DFT results

r2SCAN-D4//ωB97X-D3(BJ) predicts that the Pt(O$_2$CH)⁺ + O$_2$CH⁻ channel in the electron-impact ion-pair dissociation of gas-phase Pt(O$_2$CH)$_2$ (remark: not checked against measurements) has a thermodynamic energy threshold E$_{thr}$ at 0 K of 9.96 eV.
ωB97X-D3(BJ) gives gaseous CClBr3⁺ (doublet, rearranged, cation of: tribromochloromethane) (remark: the ion is at best metastable) a r(C-Cl) of 1.703 angstrom and a d$_{min}$(C–Br) of 1.875 angstrom.
RPBE-D3//r2SCAN+rVV10 predicts that WF$_6$/aminated m-HfO$_2$(001) (3.8 μ-NH$_2$ and 3.8 μ-OH per nm²) (not dissociated, surface concentration 0.95E14 cm-2) (remark: not checked against measurements; the surface is metastable, as it has a lower form; at best metastable, as a reacted form is lower in r2SCAN+rVV10) has an adsorption energy (negative if bound) of -0.51 eV.
r2SCAN+rVV10 gives a C atom (in C3H10NSi; bonded to 3 H and Si; one of 3 alike) of reacted SiMe3(NHSiMe3) (split into C3H9Si (on O) and C3H10NSi (on Zr)) on bare (-111) surface of monoclinic ZrO$_2$ (surface coverage 0.75 nm⁻²) (remark: other products may be lower) a r(C-H) of 1.09 angstrom, a r(C-Si) of 1.87 angstrom and a height h above the top non-H atom of the adsorbate-free slab of 3.6 angstrom.
PBEsol predicts that the Pt$_{Si}$ defect in nickel monosilicide in Pnma, orthorhombic (remark: not checked against measurements) has an E$_f$ − E$_f$,min for Pt sites, Ni-rich limit bounded by zero native defect formation energy of 0.17 eV, an E$_f$ − E$_f$,min for Pt sites, Si-rich limit bounded by zero native defect formation energy of 4.30 eV and a defect formation energy relative to the lowest-energy Pt site, with chemical potentials halfway between their extremes of 2.23 eV.
r2SCAN on r2SCAN+rVV10 geometries gives the reaction Hf-O + HCl → Hf-Cl + H-O of one molecule with one Hf-O bond in amorphous phase of HfSiO$_4$ (averaged over 3 representative bonds) (remark: the same calculation in r2SCAN+rVV10 missed its lab check on reaction energies; a learned potential made the glass; the search is unsure in glasses with a metal; many such bonds gave no path; at some sites the attacked bond doesn't fully break) a reaction energy relative to the gas-phase molecule and the pristine glass (negative = exothermic) of 0.86 eV.
r2SCAN+rVV10 predicts that XeF$_2$ adsorbed on a bare Si$_{0.5}$Ge$_{0.5}$(100) slab, p(2×2), dimers buckled (coverage 0.82 per nm², reacted: split into Xe (unbound) and 2 × F (on Si), 2 Xe-F bonds opened) (remark: this method missed its lab check; one random arrangement of the alloy) has a reactive adsorption energy E$_{ads}$ vs. gas-phase adsorbate (more negative = stronger binding) of -8.05 eV.
PBEsol on rescaled RPBE geometries gives F at a vacancy trap site in nickel in Fm-3m, cubic (ferromagnetic state) (remark: not checked against measurements) a log10 of the vacancy concentration per host atom required to trap 50% of the F at 100 °C of -39.8, a log10 of the vacancy concentration per host atom required to trap 50% of the F at 400 °C of -23.0 and a log10 of the vacancy concentration per host atom required to trap 50% of the F at 800 °C of -15.2.
ωB97M-V//ωB97X-D3(BJ) predicts that the gas-phase reaction HfCpCl3 + Si(OH)2(OSiH3)2 → Hf(OSi(OH)(OSiH3)2)CpCl2 + HCl (second reactant: a molecular model of a geminal silanol; surface modeled: silica) (remark: not checked against measurements) has a H(products) − H(reactants) at 298 K of -11.6 kJ mol⁻¹, a free enthalpy of reaction Δ$_r$G at 100 °C and 1 bar of 10.1 kJ mol⁻¹, a free enthalpy of reaction Δ$_r$G at 200 °C and 1 bar of 16.7 kJ mol⁻¹, a free enthalpy of reaction Δ$_r$G at 300 °C and 1 bar of 23.4 kJ mol⁻¹ and a free enthalpy of reaction Δ$_r$G at 400 °C and 1 bar of 30.1 kJ mol⁻¹.
rev-vdW-DF2 predicts that Si$_2$H$_6$* → SiH$_3$SiH$_2$* + H* on Cu(111) (remark: this method missed its lab check; it probably has a faster way to split) has an apparent activation barrier, referenced to the gas-phase reactant of -0.85 eV.
ωB97M-V//ωB97X-D3(BJ) predicts that the reactant complex (RC) of MoCl$_5$(g) + Si(OOH)(OSiH$_3$)$_3$(g) → Mo(OOSi(OSiH$_3$)$_3$)Cl$_4$(g) + HCl(g) (doublet; second reactant: a molecular model of a hydroperoxide; surface modeled: silica) (remark: not checked against measurements) has a 298 K enthalpy referenced to the isolated reactants of -71.8 kJ mol⁻¹.
ωB97M-V/SMD//B3LYP-D4 predicts that the aqueous cleavage of the Si-Cl bond of Si(OSiH3)(OH)2-Cl (a cluster model of SiO2 with leftover Cl) by F⁻ (3 extra explicit H2O, [etchant] = 1 M, associative pathway) (remark: this method missed its lab check) has an effective activation Gibbs energy at 25 °C (maximum rise above the lowest preceding minimum, reactants included) of 23.5 kJ mol⁻¹, a lg(k/s⁻¹) per bond from Eyring theory at 25 °C and c(etchant) = 1 mol/L of 8.7 and a log k$_2$ (Eyring, per bond, k$_2$ in M⁻¹ s⁻¹, 25 °C, infinite dilution) of 8.7.
RPBE gives 4-atom W cluster on the Al(111) surface (non-reacted adsorption configuration) (remark: the same calculation in r2SCAN+rVV10 missed its lab check; rests on an intact structure that is metastable against reacting with the surface) an energy of the heaped or upright form less the flat-lying form of 0.68 eV.
LDA predicts that wurtzite AlN containing 16.7 at.% gadolinium relative to total cations ((0001) film, equibiaxial strain -3%, one SQS realization (Al$_{40}$Gd$_8$N$_{48}$), lowest unconstrained path found for polarization switching in 48 f.u.) (remark: not checked against measurements) has a polarisation switching barrier of 67.8 meV per formula unit.
transition-state theory on rev-vdW-DF2//r2SCAN+rVV10 predicts that the reaction O-H* + Ge2H6 → O-GeH2(GeH3)* + H2 on dried amorphous SiO2, with strained, exposed Si and 1.4 free OH per nm² (1.45 nm² cell, gas at 10 Pa) (remark: this method missed its lab check on sticking probabilities; one patch of a glass that a learned potential made; the slab has a lower form; with estimated vibrations) has a log10 of the surface reaction rate constant relative to the adsorbed state, k in s⁻¹, T = 250 °C of -6.1.
optB88-vdW//rev-vdW-DF2 gives the transfer of a cyclo[CCHCHCHCH] ligand from Ta(cyclo[CCHCHCHCH])(CO)$_4$* to the Al-terminated Al$_3$Ta(110) surface, leaving Ta(CO)$_4$* (remark: this method puts whole depositions too far uphill) a reaction energy with each species adsorbed separately of 0.07 eV.
HSE06 on r2SCAN geometries gives an O atom (bonded to 3 In and 1 Zn at 1.96 to 2.47 Å) in amorphous 3:1:2 indium-gallium-zinc oxide (quenched structure 7, no defects) (remark: such values missed their lab check; a learned potential made the glass) a ¹⁷O quadrupolar coupling constant C_Q of 3.57 MHz.
transition-state theory on rev-vdW-DF2//r2SCAN+rVV10 predicts that the reaction N-H* + Ti(NMe2)4 → N-Ti(NMe2)3* + HNMe2 (Ti(NMe2)4 = tetrakis(dimethylamido)titanium) on amorphous Si$_3$N$_4$ with 4.3×10¹⁴ cm⁻² NH$_2$ and 4.3×10¹⁴ cm⁻² NH (1.16 nm² slab cell, gas phase at 10 Pa) (remark: this method missed its lab check on sticking probabilities; its edge-sharing tetrahedra may be unusually reactive; one patch of a glass that a learned potential made; the slab has a lower form) has an Arrhenius activation energy for reaction from the adsorbed state (250 °C) of 0.46 eV, a log10 of the surface reaction rate constant relative to the adsorbed state, k in s⁻¹, T = 250 °C of 6.0, a log10 of the backward rate constant (s⁻¹) at 250 °C of 10.6 and a log10 γ (γ = reaction probability per collision) at 250 °C of -5.5.
RPBE on rescaled r2SCAN geometries gives a free-standing 0.74 nm thick (111) film of NiAl in Pm-3m (9 atomic layers, both faces Al-terminated, with 7.1 N atoms/nm² adsorbed in an ordered layer on the top face, 300 K, current along [10-1]) (remark: not checked against measurements) a ballistic conductance per unit width of 5.63 G₀/nm, a specific ballistic conductance G$_b$/A of 0.576 ×10¹⁵ S/m², a bulk-normalized ballistic conductance per area of 0.578, a (σ/τ)/(σ/τ)_bulk at equal constant τ of 0.322 and a fraction of the adsorbate-free film's ballistic conductance along the same lattice direction of 0.566.
ωB97M-V//ωB97X-D3(BJ) gives the gas-phase reaction InCl$_2$(OH)⁻ → InCl(OH) + Cl⁻ (remark: not checked against measurements) an energy change on dissociation at 0 K of 2.24 eV.
LDA on r2SCAN+rVV10 geometries gives a short-circuited capacitor of tetragonal P4mm KNbO$_3$(001) with TiC(001) electrodes (17 cation planes thick, ending in KO, rock-salt TiC strained to fit the film, abrupt single-domain model) (remark: not checked against measurements; the electrode is strained by up to 8.1%; sensitive to the k-mesh; carriers spilled into the film in r2SCAN+rVV10, so barriers and fields reflect a pinned band edge, not the interface) an out-of-plane E-field in the film (negative if depolarizing) of -1.9 MV/cm.
harmonic transition-state theory on RPBE//rev-vdW-DF2 predicts that the elementary step C$_2$H$_2$* → 2CH* on CoAl(110) (Al/Co-terminated) has a log10 k$_{fwd}$ (s⁻¹) at 200 °C of -3.7, a log10 k$_{fwd}$ (s⁻¹) at 300 °C of -0.8, a log10 k$_{fwd}$ (s⁻¹) at 400 °C of 1.3, a log10 k$_b$ (s⁻¹ per site, unit coverages) at 300 °C of 0.5 and a log10 of the reaction probability per incident gas molecule at 300 °C of 0.0.
scalar-relativistic LDA predicts that the K + Rh system (two neutral atoms in free space) (zero of energy at infinitely separated atoms, lowest electronic state obtained) (remark: not checked against measurements) has an interaction energy ΔE$_{int}$ at 0.6 Å of 866.2 eV, an interaction energy ΔE$_{int}$ at 0.7 Å of 515.2 eV, an interaction energy ΔE$_{int}$ at 0.8 Å of 299.7 eV, an interaction energy ΔE$_{int}$ at 0.9 Å of 177.0 eV, an interaction energy ΔE$_{int}$ at 1 Å of 107.2 eV and an interaction energy ΔE$_{int}$ at 1.1 Å of 66.08 eV.
r2SCAN+rVV10 predicts that the reaction Br* + H* → HBr(g) (recombinative desorption) at two neighbouring atoms of a step's edge (Si-Br and Si-H) on stepped (000-1) surface of 4H-SiC (bilayer step height), all other surface sites capped by H (2.62 nm² supercell) (remark: the saddle may be that of another motion) has a net Bader charge of the reacting H atom at the saddle point of 0.13 e and a net Bader charge of the reacting Br atom at the saddle point of -0.14 e.